compound, space group, system, method, remark, result
"ZnO in the flat-layer P6_3/mmc-type hexagonal structure (planarity imposed), with Na on 4.17% and B on 4.17% of cation sites", -, "unstressed, disorder represented by a single Zn44Na2B2O48 quasirandom cell", HSE06 on r2SCAN+rVV10 geometries, not checked against measurements, "VBM relative to wurtzite, aligned at the anions -0.10 eV; conduction-band offset relative to the wurtzite phase, aligned at the anions -0.01 eV"
bare monoclinic ZrO2(-111), -, "surface Zr atom (bonded to 6 O, and to O of the adsorbate; 1.3 Å below the adsorbate-free surface's top heavy atom) beside intact adsorbed EtCOOH, coverage 0.75 per nm²", PBEsol ΔSCF on r2SCAN+rVV10 geometries, "its lab check passed, but had no case like this; its calibration, in a metal, may not carry over; at best metastable, as a reacted form is lower; a bond of the surface opens; less sure for a transition metal in a compound", binding energy Eb of the zirconium 3d5/2 level with respect to the vacuum level of the surface without adsorbates (calibrated to one measured line) 186.50 eV
"near-interface Si dangling bond backed by three C, SiO2 on the polar faces of 4H-SiC, model 3", -, "0.6 Å into the 4H-SiC from interface 1, the Si face, (0001), of 4H-SiC against SiO2, total charge 0, reaction: Si-H → bare Si + H on a nearby anion", r2SCAN + harmonic transition-state theory, "one path at one site in one model; only H's modes are counted, with one too many at the saddle; no tunnelling; the same calculation in HSE06 missed its lab check", deuterium kinetic isotope effect (kH/kD) on the forward rate constant at 125 °C 1.6; deuterium kinetic isotope effect (kH/kD) on the forward rate constant at 400 °C 1.2
β-Ga2O3, C2/m, "S on O's site next to a vacancy of Ga, on the Ga site with 4 O neighbours at a mean 1.84 Å and the O site with 3 Ga neighbours at a mean 1.87 Å, net spin 1 μB at charge 0 and 0 μB at charge -1", HSE06, "the same atoms are lower as another defect; the host also self-traps holes; such barriers missed their lab check, and real ones can be far lower", classical barrier for hole capture at charge state -1 (configuration-coordinate diagram) 1.12 eV; hole capture barrier from Marcus theory (initial charge state -1) 0.56 eV
wet-etch step in which HCl in water breaks the Sn-O bond of the SnO2 cluster model Sn(OH)F2-OSn(OH)3, -, "route starting with metal binding of the new group, in 1 M pre-associated etchant with 3 extra explicit solvent waters", PBE0-D3(BJ)/SMD//B3LYP-D4, "this method missed its lab check; includes the metal's uptake of water; the metal may hold too few waters; forms with a further bridge, which can be much lower, were left out", "ΔG of the reactant complex vs. separated reactants (25 °C) -105.6 kJ/mol; G_rel of the 1st TS (forming Sn–Cl bond, 25 °C, zero at separated reactants) -80.1 kJ/mol; Gibbs free energy of the intermediate (bond intact, new non-water ligand on the metal) relative to the separated reactants at 25 °C -159.2 kJ/mol; Gibbs energy of the Sn–O cleavage transition state (TS2) at 25 °C measured from the reactants at infinite separation -103.4 kJ/mol; Gibbs free energy of the product complex relative to the separated reactants at 25 °C -130.9 kJ/mol"
outward diffusion of P at the Si-terminated C49-TiSi2(021) surface, -, "axes a < c < b, 1.2 P atoms/nm², from its most stable site up to 2.37 Å deep to that on the surface", rev-vdW-DF2, "not checked against measurements; the real surface would probably be partly covered by its own adatoms; a host atom moved far off its site; metastable, as a structure with a displaced host atom lies over 1 eV lower; the saddle leads to a state with a displaced host atom; not the effective barrier, as the route passes a lower minimum that would trap the atom", "transition-state energy relative to the initial state, excluding zero-point energy 0.02 eV"
tetragonal (P42/nmc) ZrO2 with La on 6.25% of the cation sites and Cl on 3.12% of the anion sites, -, "stress-free, one quasi-random Zr30La2O62Cl2 cell", r2SCAN, "not checked against measurements; the tetragonal cell is distorted, and is tetragonal only on average", shortest cell edge in the pseudocubic setting 5.170 Å; bpc (apc ≤ bpc ≤ cpc) 5.217 Å; longest edge of the pseudocubic cell 5.291 Å
In2O3 (amorphous), -, "O atom (neighbours In at 2.10 Å (which has 5 O), In at 2.26 Å (6 O), In at 2.27 Å (6 O), In at 2.35 Å (6 O)), melt-quench model no. 7, without defects, 1 eV smearing, energy calibration from the experimental ZnO peak position", LAK with a full core hole on r2SCAN geometries, not checked against measurements; a learned potential made the glass, oxygen K-edge photoabsorption cross section at peak 1 of 2 1.14 Mb; O K-edge XAS peak cross-section (peak 2 of 2) 0.81 Mb
α-cristobalite SiO2(101) at a hydroxyl coverage of 4.9 nm⁻² (one OH per silanol Si), -, "reaction O-BH2* + NH3 → O-BH(NH2)* + H2 (co-reactant's ligand exchange; following O-H* + BH3 → O-BH2* + H2; the grafted B is bonded to one O of the surface), simulation cell of area 1.63 nm²", transition-state theory on HSE06-D3(BJ)//r2SCAN+rVV10, r2SCAN+rVV10 missed its lab check on barriers, log10 of the reaction rate per free site (s⁻¹) from the gas phase at 1 Torr and 300 °C 2.2; log10 of the reaction rate per free site (s⁻¹) from the gas phase at 1 Torr and 400 °C 1.9; log_10 k(100 °C) for barrier crossing by the adsorbed reactant (k in s⁻¹) -1.7; log_10 k(200 °C) for barrier crossing by the adsorbed reactant (k in s⁻¹) 1.2; log_10 k(300 °C) for barrier crossing by the adsorbed reactant (k in s⁻¹) 3.2; log_10 k(400 °C) for barrier crossing by the adsorbed reactant (k in s⁻¹) 4.5
Si(001)-(2×1):H surface (termination intact outside the sites involved), -, "band of the rock of CH3 bonded to Ge (2 modes per cell) at the reacting site after the step SiH3CH3(g) → SiH3* + CH3* (at neighbouring atoms of two dimers in one row (bare Ge and bare Ge)), simulation cell of 2.4 nm²", r2SCAN+rVV10, not checked against measurements; the product may have lower forms, out-of-plane IR intensity per cell 0.5 km/mol
gaseous SbH(tBu)2, -, name: bis(tert-butyl)hydridoantimony, CCSD(T)//ωB97X-D3(BJ), not checked against measurements, vertical ionization potential 8.05 eV; adiabatic ionization potential 7.60 eV
orthorhombic Hf0.5Zr0.5O2(100) on amorphous SiO2, -, Zr atom (bonded to 7 O at 1.99 to 2.70 Å; 6.2 Å from the defect's centre; 1.3 Å into the orthorhombic Hf0.5Zr0.5O2 from the interface) at interstitial H (charge +1; 2.1 Å into the amorphous SiO2 from the interface) in a stack, r2SCAN ΔSCF on HSE06 geometries, atoms' shifts narrowly missed their lab check; one small model of the interface; the alloy is an ordered stand-in, Zr 3d chemical shift relative to the same atom in the absence of the defect 0.26 eV
amorphous phase of In-Ga-Zn-O with 3:2:1 cation stoichiometry, -, "O atom (neighbours Ga at 1.84 Å (which has 4 O), In at 2.11 Å (6 O), In at 2.14 Å (5 O); 2.73 Å from the defect) at an O vacancy (charge 0; the missing O was bonded to 1 In and 2 Ga; nearest metals In at 1.7 Å, Ga at 1.8 Å, Ga at 2.6 Å, Ga at 3.1 Å and In at 3.8 Å)", HSE06 on r2SCAN geometries, "such values missed their lab check; a learned potential made the glass; the sign means little, as η is near 1", oxygen-17 quadrupolar coupling C_Q 3.72 MHz; ηQ 0.96
amorphous phase of GeSe2, -, "one He atom, most favorable site in one cell, center to nearest glass atom 3.69 Å before insertion, shortest contact after insertion 3.70 Å for He–Se", r2SCAN on r2SCAN+rVV10 geometries, not checked against measurements; a learned potential made the glass, "ΔE_sol (free gas → dissolved state, negative if exothermic) 0.00 eV"
amorphous In-Zn oxide (In:Zn = 5:1), -, "O atom (neighbours In at 2.11 Å (which has 4 O), In at 2.15 Å (6 O), In at 2.18 Å (5 O), In at 2.38 Å (6 O)), defect-free, quenched sample 1, 1 eV broadening, energy scale calibrated to ZnO's measured peak", LAK with a full core hole on r2SCAN geometries, not checked against measurements; a learned potential made the glass, oxygen K-edge photoabsorption cross section at peak 1 of 2 1.12 Mb; O K-edge XAS peak cross-section (peak 2 of 2) 0.79 Mb
Au, -, "diffusion of gold-site magnesium via gold vacancies, path: the lowest for long-range travel", PBEsol, a rival form or path lies close; this method missed its lab check, "ΔVm (> 0 if the migration barrier rises under compression) 3.3 Å³; minimum ∂Em/∂ε_biax over orientations, (111) plane, tensile strain positive -28 meV/%; strain derivative of the migration barrier for biaxial strain in the (111) plane (tensile positive), maximum over orientations -17 meV/%; min. dE_m/dε over orientations (uniaxial stress ∥ [100], tensile ε > 0) -59 meV/%; highest change in migration barrier per unit tensile strain over all orientations, uniaxial stress along [100] 29 meV/%"